formula & system & method & remark & result \\
\hline
amorphous In-Ga-Zn oxide (In:Ga:Zn = 4:2:3) & In atom (with a share of the trapped electrons; neighbours O at 2.13, 2.20, 2.20 and 2.52 Å; nearest metal In at 2.96 Å; 4.1 Å from the defect) at an O vacancy holding one H (charge -1; as H on metal; the missing O was bonded to 1 In, 1 Ga and 1 Zn; nearest metals Ga at 1.8 Å, Zn at 2.5 Å, In at 2.6 Å, Zn at 3.0 Å and In at 3.5 Å) & LAK on r2SCAN geometries & such values missed their lab check, which had only other elements; a learned potential made the glass; it may ionize in a larger cell; metals trap two of the electrons, and in HSE06 such forms are almost never as stable as charge +1 & ¹¹⁵In quadrupolar coupling constant C_Q -217 MHz; electric-field-gradient (EFG) asymmetry η 0.53 \\
amorphous InGaZnO4 (cooled at 3 K/ps) & In atom (bonded to 5 O; 3.66 Å from the defect) at interstitial H (charge +1; as a hydroxyl; nearest metals Ga at 2.5 Å, In at 2.7 Å, Ga at 2.9 Å, In at 3.1 Å and Zn at 3.1 Å) & LAK on r2SCAN geometries & such values missed their lab check, which had only other elements; a learned potential made the glass & ¹¹⁵In quadrupolar coupling constant C_Q 374 MHz \\
amorphous InGaZnO_x (In/Ga/Zn molar ratio 2/1/3) & In atom (bonded to 6 O; 3.98 Å from the defect) at an O vacancy holding one H (charge +1; as H on metal; the missing O was bonded to 1 In, 1 Ga and 2 Zn; nearest metals Zn at 1.8 Å, Zn at 1.9 Å, In at 2.2 Å, Ga at 2.3 Å and Zn at 3.4 Å) & r2SCAN & such values missed their lab check, which had only other elements; a learned potential made the glass & ¹¹⁵In quadrupolar coupling constant C_Q 216 MHz; electric-field-gradient (EFG) asymmetry η 0.32 \\
amorphous In-Zn oxide (In:Zn = 1:2) & In atom (bonded to 6 O; 3.97 Å from the defect) at an O vacancy holding one H (charge +1; as H on metal; the missing O was bonded to 1 In and 3 Zn; nearest metals Zn at 1.9 Å, Zn at 2.0 Å, In at 2.3 Å, Zn at 2.6 Å and Zn at 3.4 Å) & r2SCAN & such values missed their lab check, which had only other elements; a learned potential made the glass & ¹¹⁵In quadrupolar coupling constant C_Q -124 MHz; electric-field-gradient (EFG) asymmetry η 0.51 \\
amorphous InGaZnO_x (In/Ga/Zn molar ratio 3/2/1) & In atom (bonded to 6 O; 3.51 Å from the defect) at an O vacancy holding two H (charge +2; as one H on metal and a hydroxyl; the missing O was bonded to 2 In and 2 Ga; nearest metals Ga at 1.7 Å, In at 2.3 Å, In at 2.4 Å, Ga at 2.6 Å and In at 3.5 Å) & r2SCAN & such values missed their lab check, which had only other elements; a learned potential made the glass & ¹¹⁵In quadrupolar coupling constant C_Q 159 MHz; electric-field-gradient (EFG) asymmetry η 0.53 \\
amorphous InGaZnO_x (In/Ga/Zn molar ratio 2/3/1) & In atom (bonded to 6 O; 3.99 Å from the defect) at an O vacancy with one H 2.1 Å away (charge -1; as H on metal; the missing O was bonded to 1 In and 2 Ga; the metals nearest to the vacant site are Ga at 1.6 Å, Ga at 1.6 Å, In at 2.3 Å, Ga at 3.5 Å and Ga at 3.8 Å) & LAK on r2SCAN geometries & such values missed their lab check, which had only other elements; a learned potential made the glass; metals trap two of the electrons, and in HSE06 such forms are almost never as stable as charge +1 & ¹¹⁵In quadrupolar coupling constant C_Q -61 MHz \\
a-InGaO (In:Ga = 3:1) & In atom (bonded to 6 O and 1 H; to 6 O without the defect; 2.15 Å from the defect) at interstitial H (charge -1; as H on metal; nearest metals In at 1.8 Å, In at 2.1 Å, In at 2.3 Å, In at 2.8 Å and In at 3.5 Å) & r2SCAN & such values missed their lab check, which had only other elements; a learned potential made the glass; usually not the lowest form at this charge & ¹¹⁵In quadrupolar coupling constant C_Q -321 MHz; electric-field-gradient (EFG) asymmetry η 0.34 \\
a-InGaO (In:Ga = 1:5) & In atom (bonded to 5 O; to 6 O without the defect; 3.74 Å from the defect) at interstitial H (charge -1; as H on metal; nearest metals Ga at 1.6 Å, Ga at 2.3 Å, Ga at 2.4 Å, Ga at 2.8 Å and Ga at 3.0 Å) & HSE06 on r2SCAN geometries & such values missed their lab check, which had only other elements; a learned potential made the glass; usually not the lowest form at this charge & ¹¹⁵In quadrupolar coupling constant C_Q 362 MHz \\
a-InGaO (In:Ga = 2:1) & In atom (bonded to 5 O; to 6 O without the defect; 2.57 Å from the defect) at an O vacancy holding two H (charge +2; as one H on metal and a hydroxyl; the missing O was bonded to 2 In and 2 Ga; nearest metals Ga at 1.8 Å, Ga at 1.9 Å, In at 2.7 Å, In at 3.2 Å and Ga at 3.5 Å) & HSE06 on r2SCAN geometries & such values missed their lab check, which had only other elements; a learned potential made the glass; includes a lasting rearrangement of the glass & ¹¹⁵In quadrupolar coupling constant C_Q 331 MHz \\
a-InZnO (In:Zn = 2:1) & In atom (bonded to 5 O; to 6 O without the defect; 2.44 Å from the defect) at an O vacancy with one H 2.7 Å away (charge -1; as H on metal; the missing O was bonded to 3 In and 1 Zn; the metals nearest to the vacant site are In at 1.5 Å, In at 2.1 Å, Zn at 2.2 Å, In at 2.4 Å and In at 3.7 Å) & r2SCAN & such values missed their lab check, which had only other elements; a learned potential made the glass; it may ionize in a larger cell; metals trap two of the electrons, and in HSE06 such forms are almost never as stable as charge +1 & ¹¹⁵In quadrupolar coupling constant C_Q 224 MHz; electric-field-gradient (EFG) asymmetry η 0.57 \\
amorphous InGaZnO_x (In/Ga/Zn molar ratio 1/4/1) & In atom (with a share of the trapped electrons; neighbours O at 2.05, 2.14, 2.34 and 2.41 Å; nearest metal Ga at 2.78 Å; 1.84 Å from the defect) at an O vacancy (charge 0; the missing O was bonded to 3 In and 1 Ga; nearest metals Ga at 1.6 Å, In at 1.8 Å, In at 2.6 Å, In at 2.7 Å and Ga at 3.2 Å) & HSE06 on r2SCAN geometries & such values missed their lab check, which had only other elements; a learned potential made the glass; the sign means little, as η is near 1 & ¹¹⁵In quadrupolar coupling constant C_Q -176 MHz; electric-field-gradient (EFG) asymmetry η 1 \\
a-InZnO (In:Zn = 1:3) & In atom (bonded to 5 O; 3.53 Å from the defect) at interstitial H (charge -1; as H on metal; nearest metals Zn at 1.6 Å, Zn at 1.7 Å, Zn at 2.7 Å, In at 2.9 Å and Zn at 3.2 Å) & HSE06 on r2SCAN geometries & such values missed their lab check, which had only other elements; a learned potential made the glass; usually not the lowest form at this charge; includes a lasting rearrangement of the glass & ¹¹⁵In quadrupolar coupling constant C_Q -124 MHz \\
amorphous In-Zn oxide (In:Zn = 1:5) & In atom (bonded to 6 O; 3.98 Å from the defect) at an O vacancy (charge +2; the missing O was bonded to 4 Zn; nearest metals Zn at 1.9 Å, Zn at 1.9 Å, Zn at 2.1 Å, Zn at 2.3 Å and Zn at 3.4 Å) & LAK on r2SCAN geometries & such values missed their lab check, which had only other elements; a learned potential made the glass; includes a lasting rearrangement of the glass; the sign means little, as η is near 1 & ¹¹⁵In quadrupolar coupling constant C_Q -68 MHz \\
amorphous InGaZnO_x (In/Ga/Zn molar ratio 10/1/1) & In atom (bonded to 6 O; 2.29 Å from the defect) at an O vacancy (charge +2; the missing O was bonded to 4 In; nearest metals In at 2.0 Å, In at 2.2 Å, In at 2.3 Å, In at 2.3 Å and Ga at 3.4 Å) & r2SCAN & such values missed their lab check, which had only other elements; a learned potential made the glass & ¹¹⁵In quadrupolar coupling constant C_Q -134 MHz; electric-field-gradient (EFG) asymmetry η 0.77 \\
amorphous InGaZnO_x (In/Ga/Zn molar ratio 5/1/3) & In atom (neighbours O at 2.05, 2.13, 2.15, 2.17 and 2.38 Å; nearest metal Zn at 2.79 Å; 3.98 Å from the defect) at interstitial H (charge +1; as a hydroxyl; nearest metals Zn at 2.4 Å, Zn at 2.5 Å, Zn at 2.5 Å, In at 2.6 Å and In at 2.7 Å) & r2SCAN & such values missed their lab check, which had only other elements; a learned potential made the glass; the structure isn't a minimum in HSE06; includes a lasting rearrangement of the glass & ¹¹⁵In quadrupolar coupling constant C_Q -261 MHz; electric-field-gradient (EFG) asymmetry η 0.71 \\
amorphous In2O3 & In atom (bonded to 5 O and 1 H; to 6 O without the defect; 2.17 Å from the defect) at an O vacancy holding two H (charge 0; as two H on metals; the missing O was bonded to 4 In; nearest metals In at 2.0 Å, In at 2.2 Å, In at 2.3 Å, In at 2.4 Å and In at 3.3 Å) & r2SCAN & such values missed their lab check, which had only other elements; a learned potential made the glass & ¹¹⁵In quadrupolar coupling constant C_Q 190 MHz; electric-field-gradient (EFG) asymmetry η 0.70 \\